Within DFT-LDA, CaPdPtAu4 intermetallic (I-4m2) (remark: doubtful: it includes the strain energy of another functional's geometry) is found to have an energy of mixing from CaPd2Au4 and CaPt2Au4 in the I4/mmm structure of -1.049 meV/atom.